Computed values

## 2H-SiC in P6_3mc, ε_biax = -2% in the (0001) plane
HSE06@PBE results
computed band gap: 2.94 eV
experiment: unstrained SiC (2H, P63mc): band gap 3.2 eV

## ReMoS4, sheet
MS2 results
computed band gap: 0.00 eV